Simulation summary

| compound | case | functional | remark | E<sub>ads</sub> of the molecule (negative = bound) [eV] |
|---|---|---|---|---|
| Cl-terminated α-cristobalite SiO<sub>2</sub>(101) (4.9 Cl/nm²) | aniline adsorbed, 1.63 nm² cell | ωB97M-V//r2SCAN+rVV10 | not checked against measurements | -0.47 |